Simulation summary

CsMgF<sub>3</sub> (Pm-3m) | PBE | electron band mass 0.44 m_0
HfSnS3Se (P3m1) | r2SCAN+rVV10 | electron band mass 0.44 m_0
ordered Mg<sub>0.25</sub>Zn<sub>0.75</sub>O (R3m), +3% uniaxial strain along [1-100], other dimensions held | PBEsol | electron band mass 0.17 m_0
TiSiO<sub>4</sub> (C222<sub>1</sub>), on the lattice of GeSiO4 | optB88-vdW | electron band mass 2.57 m_0
ordered Hf<sub>0.5</sub>Ti<sub>0.5</sub>SiO<sub>4</sub> (Pmmm), -3% biaxial strain in the (010) plane | GLLB-SC | electron band mass 0.91 m_0
Pb<sub>2</sub>ZrSnO<sub>6</sub> (R3m) | r2SCAN | electron band mass 0.35 m_0
HfZnO3 (R32) | PBE+U | electron band mass 0.38 m_0
Pb<sub>2</sub>SnTiO<sub>6</sub> (P4/mmm) | mBJ | electron band mass 0.36 m_0
KAlMo<sub>2</sub>O<sub>8</sub> (P-3m1), +2.4% biaxial strain in the (0001) plane, other dimensions held | PBE (remark: doubtful) | electron band mass 4.13 m_0
MgSn<sub>3</sub>Zn<sub>2</sub>O<sub>6</sub> (Pm) | revPBE+D3(BJ) (remark: doubtful) | electron band mass 0.82 m_0
Ga3PAs2 (Imm2) | PBEsol | electron band mass 0.05 m_0
Ca<sub>2</sub>CdSnF<sub>8</sub> (P4mm) | PBE+D3(BJ) | electron band mass 0.79 m_0
hexagonal CdS, +6.75% shear strain between [0001] and [1-100] | PBEsol | electron band mass 0.12 m_0 [measured: unstrained CdS (P63mc): electron mass = 0.2 m_e (300 K)]
NiCO3 (R-3c) | PBEsol (remark: doubtful) | electron band mass 5.22 m_0
ordered CuIn<sub>0.5</sub>Ga<sub>0.5</sub>O<sub>2</sub> (C2/m) | LAK | electron band mass 0.48 m_0
Sc3In2N5 (R-3m), +2.4% biaxial strain in the (0001) plane | PBEsol | electron band mass 0.65 m_0
ordered PtZr<sub>0.5</sub>Ti<sub>0.5</sub>S<sub>4</sub>, atomically thin sheet | LAK (remark: doubtful) | electron band mass 0.49 m_0
ZrPtS<sub>2</sub>Se<sub>2</sub>, atomically thin sheet, +4.5% uniaxial strain along a shortest lattice vector, other dimensions held | WC | electron band mass 0.41 m_0
TiSSe (P3m1), on the lattice of HfSSe | r2SCAN+D3(BJ) (remark: doubtful) | electron band mass 1.16 m_0
LuScO<sub>2</sub>Cl<sub>2</sub> (P4mm) | PBE+D3(BJ) | electron band mass 1.89 m_0
PtSe2, sheet, +2.4% uniaxial strain in its plane, at right angles to a shortest lattice vector | PBEsol | electron band mass 0.28 m_0
hexagonal La<sub>2</sub>O<sub>3</sub> (P-3m1), +1% uniaxial strain along [1-100] | r2SCAN+D3(BJ)-ATM (remark: doubtful) | electron band mass 1.36 m_0
ordered AlSb<sub>0.5</sub>As<sub>0.5</sub> (P-4m2) | PBE | electron band mass 0.11 m_0
Tl<sub>2</sub>SnSe<sub>3</sub> (P-1), on the lattice of K2SnSe3 | LDA | electron band mass 0.43 m_0
CdZnAl4O8 (F-43m), +4.5% uniaxial strain along [110], other dimensions held | PBE | electron band mass 0.29 m_0
Ga<sub>3</sub>Al<sub>3</sub>AsP<sub>5</sub> (P1) | LDA (remark: doubtful) | electron band mass 0.18 m_0
PbCaZr<sub>2</sub>O<sub>6</sub> (P4/mmm) | PBE (remark: doubtful) | electron band mass 0.70 m_0
ordered CsPbCl<sub>1.5</sub>I<sub>1.5</sub> (Pmm2), at 1.5 GPa | PBEsol | electron band mass 0.23 m_0
CsPbIClBr (Pmmm), +4.5% shear strain between [010] and [100] | PBEsol | electron band mass 0.16 m_0
ordered Sc<sub>0.75</sub>In<sub>0.25</sub>N (Cmmm), -2% uniaxial strain along [001] | revPBE | electron band mass 0.30 m_0
Ba<sub>2</sub>ScTaO<sub>6</sub> (Pmm2) | PBEsol | electron band mass 0.47 m_0
ordered SnZr<sub>0.5</sub>Ti<sub>0.5</sub>O<sub>3</sub> (P4mm) | LDA (remark: doubtful) | electron band mass 0.87 m_0